DFT results

Within DFT (r2SCAN), AlGa2ScN4 (R-3m) is found to have a harmonic mean of the directional hole effective masses of 0.700 mₑ.
Sn2YLi (I4/mmm) was studied in optB88-vdW, where its theoretical bandgap equals 0.00 eV.